DFT results

| compound | symmetry | theory | remark | result |
|---|---|---|---|---|
| VGeSi | I4mm | DFT (PBEsol) | - | ρ 6.270 g/cm³; nearest-neighbor distance averaged over all atoms 2.578 angstrom; a-axis lattice constant 3.176 angstrom; c-axis length 7.962 angstrom; mean V-site bond distance (CN = 10) 2.611 angstrom |
| InGaPSb | P3m1 | DFT (r2SCAN) | - | ρ 5.110 g/cm³; nearest-neighbor distance averaged over all atoms 2.565 angstrom; a-axis lattice constant 4.225 angstrom; c-axis length 7.089 angstrom; mean P-site bond distance (CN = 4) 2.534 angstrom |
| Nb$_4$Co$_3$Ir | I4/mmm | DFT (r2SCAN) | - | ρ 10.64 g/cm³; nearest-neighbor distance averaged over all atoms 2.707 angstrom; a-axis lattice constant 5.587 angstrom; c-axis length 7.406 angstrom; average distance between Ir and its 12 nearest neighbours 2.736 angstrom; average distance between Co and its 12 nearest neighbours 2.736 angstrom |
| Cr$_8$NiPd | Cmmm | DFT (PBEsol) | doubtful | ρ 8.384 g/cm³; nearest-neighbor distance averaged over all atoms 2.433 angstrom; a-axis lattice constant 3.972 angstrom; length of lattice vector b 20.11 angstrom; c-axis length 2.882 angstrom; average distance between Ni and its 8 nearest neighbours 2.473 angstrom |